Simulation summary

We ran HSE06 on W on Hf's site next to interstitial O in monoclinic HfO2 [P21/c] (remark: the host may rearrange around W_Hf–O_i(-4)) and found that its net spin moment (charge -4) is 2 μB.